Simulation summary

We ran PET-OMat-S (machine-learned potential) on strontiofluorite (SrF2) (biaxially strained by +2% in the (110) plane, cell otherwise fixed) and found that its strain energy is 6.135 meV/atom and its mean in-plane stress σ∥ (positive = tensile) is 2.788 GPa.

We ran PET-MAD-S 1.6 (machine-learned potential) on Ta5NbN3 (Cm, No. 8) (under biaxial strain of +2% in the (001) plane) and found that its strain energy is 9.424 meV/atom and its mean in-plane stress σ∥ (positive = tensile) is 5.568 GPa.

We ran rigid-ion Morse (force field) on cubic BaZrO3 (uniaxial strain ∥ [111]: +2.4%, transverse dimensions constant) and found that its strain energy is 7.438 meV/atom and its σ (uniaxial, tension positive) is 6.593 GPa.

We ran GFN1-xTB (tight binding) on Ga2Al2AsP3 (Fmm2, No. 42) (under uniaxial strain of +2% in the [010] direction) and found that its strain energy is 2.420 meV/atom and its σ (uniaxial, tension positive) is 1.740 GPa.

We ran MACE-MPA-0 (machine-learned potential) on SnSi5C2 (Cm, No. 8) (under biaxial strain of +3% in the (001) plane) and found that its strain energy is 12.78 meV/atom and its mean in-plane stress σ∥ (positive = tensile) is 4.104 GPa.

We ran PET-OMat-S (machine-learned potential) on rock-salt TiN (Fm-3m) (+1.5% biaxial strain in the (110) plane) and found that its strain energy is 6.915 meV/atom and its mean in-plane stress σ∥ (positive = tensile) is 7.598 GPa.

When Pb2Nb2O7 (Fd-3m, No. 227) (under biaxial strain of -0.8% in the (001) plane) is calculated with DFT-PBE, the strain energy is 1.597 meV/atom and the mean in-plane stress σ∥ (positive = tensile) is -2.031 GPa.

We ran PET-OMat-S (machine-learned potential) on ScOs2 (P6_3/mmc, No. 194) (uniaxial strain ∥ [1-100]: +1.5%, transverse dimensions constant) and found that its strain energy is 3.581 meV/atom and its σ (uniaxial, tension positive) is 4.447 GPa.